Formula; Space group; Theory; Remark; Result
Co₂Pt; P3̄m1, #164; PBEsol; -; "electronic DOS in a window of about ±0.2 eV centered on the Fermi energy 0.833 states/eV per atom; average Fermi velocity 4.095 10⁵ m/s; spin polarisation of the electronic states near the Fermi level -59.22 %; maximum spin magnetic moment on a single atom 1.753 μ_B"
UNiSb₂; P4/nmm, #129; PBEsol; not the ground state; "electronic DOS in a window of about ±0.2 eV centered on the Fermi energy 1.978 states/eV per atom; spin polarisation of the electronic states near the Fermi level 75.65 %; maximum spin magnetic moment on a single atom 1.603 μ_B"
Ni₃Sn₄; C2/m, #12; LDA; doubtful: the average over energy may be far from the value at the Fermi level itself, and can even change the other way; electronic DOS in a window of about ±0.2 eV centered on the Fermi energy 0.420 states/eV per atom
BaVCoP₂; I4̄m2, #119; PBEsol; -; "electronic DOS in a window of about ±0.2 eV centered on the Fermi energy 0.878 states/eV per atom; spin polarisation of the electronic states near the Fermi level 31.74 %; maximum spin magnetic moment on a single atom 0.403 μ_B; magnetocrystalline anisotropy energy E_MCA (positive favors an easy axis) -0.001 meV per atom; MCA energy density (+ easy axis, − easy plane) -0.010 MJ/m³; orbital magnetic moment of the most magnetic element 0.002 μ_B"